Calculated properties

DFT-r2SCAN gives VReB (Ima2) a formation energy per atom of -0.58 eV per atom.
r²SCAN+rVV10 predicts that LiCrS2 (P-3m1) has a formation energy per atom of -1.31 eV per atom.
DFT-PBE gives TaCo3B2 (R-3m) a formation energy per atom of -0.50 eV per atom.
r²SCAN+rVV10 gives Tm3TiBi5 (P63/mcm) a formation energy per atom of -0.68 eV per atom.
r²SCAN+U gives NaCrF4 (P21/c) a formation energy per atom of -3.07 eV per atom.
DFT-r2SCAN gives Rb2NiP2 (Ibam) a formation energy per atom of -0.33 eV per atom.
r²SCAN+U gives Co2O(PO4) (Imma) a formation energy per atom of -1.81 eV per atom.
HSEsol predicts that BaPbHfO4 (Pnma) has a formation energy per atom of -2.73 eV per atom.
r²SCAN+rVV10 predicts that Fe3Co3Si2 (Pn-3m) has a formation energy per atom of -0.40 eV per atom.
DFT-r2SCAN predicts that LS2 (C2221) has a formation energy per atom of -2.74 eV per atom. When Li2Si2O5 (phase not stated) is measured, the formation enthalpy is -2560.9 kJ/mol (single crystal, 298.15 K, solution calorimetry).
DFT-PBE predicts that CsBaBr3 (Pnma) (no spin) has a formation energy per atom of -2.08 eV per atom.
r²SCAN+rVV10 gives Na2CrF4 (P21/c) a formation energy per atom of -2.89 eV per atom.